Calculated properties

MoAlAcO6 [P312, #149] was studied in r²SCAN, where its energy offset between the first and second valence bands equals 0.35 eV. Within r2SCAN+rVV10, InTl2Br3 [R-3c, #167] is found to have an energy offset between the first and second valence bands of 0.93 eV. Within r2SCAN+rVV10, osmium tetroxide (OsO4) [I-42m, #121] is found to have an energy offset between the first and second valence bands of 0.00 eV. Ag2Ca3F8 [P2/m, #10] was studied in r²SCAN, where its energy offset between the first and second valence bands equals 0.17 eV.